Simulation summary

r2SCAN meta-GGA gives Na$_{7}$Y$_{2}$(P$_{3}$O$_{10}$)(P$_{2}$O$_{7}$)$_{2}$ (P2/c, #13) a magnetization M of 0.00 μB/atom.